Calculated properties

protonolysis reaction Pt(CH3)F(CO)2(g) + HF(g) → PtF2(CO)2(g) + CH4(g) by r2SCAN-D4 on a saddle from the learned potential OrbMol-v2 (remark: not checked against measurements; DFT didn't confirm this saddle) → transition-state electronic energy relative to the separated reactants (singlet path) 154.0 kJ/mol
metathesis reaction Ga(C2H5)(CH3)2 + Zn(C2H5)2 → Ga(C2H5)2(CH3) + Zn(C2H5)(CH3) in the gas phase by PBE0-D3(BJ) on a saddle from the learned potential OrbMol-v2 (remark: not checked against measurements; DFT didn't confirm this saddle) → transition-state electronic energy relative to the separated reactants (singlet path) -33.2 kJ/mol
the gas-phase oxidative addition CuCp + CH4 → CuH(CH3)Cp by r2SCAN-D4 on a saddle from the learned potential OrbMol-v2 (remark: not checked against measurements; DFT didn't confirm this saddle) → transition-state electronic energy relative to the separated reactants (triplet path) 234.4 kJ/mol
metathesis reaction PtH(CH3)(CO)2 + SiH4 → PtH2(CO)2 + SiH3CH3 in the gas phase by r2SCAN-D4 on a saddle from the learned potential OrbMol-v2 (remark: not checked against measurements; DFT didn't confirm this saddle) → transition-state electronic energy relative to the separated reactants (singlet path, step 2 of 2) 111.6 kJ/mol